According to r2SCAN, monoclinic DyGa3Te4 [#10] has a calculated density of 5.70 g/cm³ and an energy above the convex hull of competing phases of 84 meV atom⁻¹.
At the PBE level, cubic SrPd3 [#221] shows a calculated density of 8.82 g/cm³, an energy above the convex hull of competing phases of 155 meV atom⁻¹, a crystal binding energy relative to isolated atoms of 3.54 eV atom⁻¹ and a total DOS at the Fermi energy of 0.81 per eV per atom.
According to r2SCAN+rVV10, Zn3BeS4 [R3m] has a calculated density of 3.82 g/cm³, an energy above the convex hull of competing phases of 36 meV atom⁻¹ and a crystal binding energy relative to isolated atoms of 3.66 eV atom⁻¹.
According to r2SCAN, cubic Sr2PtAu [#225] has a calculated density of 9.08 g/cm³, an energy above the convex hull of competing phases of 58 meV atom⁻¹, a crystal binding energy relative to isolated atoms of 3.97 eV atom⁻¹ and a total DOS at the Fermi energy of 0.51 per eV per atom.
At the r2SCAN level, tetragonal RbNaAl2Si2 [#129] shows a calculated density of 2.52 g/cm³, an energy above the convex hull of competing phases of 6 meV atom⁻¹, a crystal binding energy relative to isolated atoms of 3.18 eV atom⁻¹ and a total DOS at the Fermi energy of 0.15 per eV per atom.
At the r2SCAN+rVV10 level, NaCl-type calcium selenide shows a calculated density of 3.83 g/cm³, an energy above the convex hull of competing phases of -394 meV atom⁻¹ and a crystal binding energy relative to isolated atoms of 4.79 eV atom⁻¹. Experimentally, it has a density of 3.82 g/cm³ and a cohesive energy of 185 kcal/mol (six-coordinate structure).
According to r2SCAN+rVV10, tetragonal CsCo2P2 [#139] has a calculated density of 5.38 g/cm³, an energy above the convex hull of competing phases of -76 meV atom⁻¹, a crystal binding energy relative to isolated atoms of 4.16 eV atom⁻¹ and a total DOS at the Fermi energy of 0.33 per eV per atom.
According to r2SCAN, monoclinic ZrAs2O7 (zirconium pyroarsenate) [#14] has a calculated density of 3.66 g/cm³, an energy above the convex hull of competing phases of -30 meV atom⁻¹ and a crystal binding energy relative to isolated atoms of 5.18 eV atom⁻¹.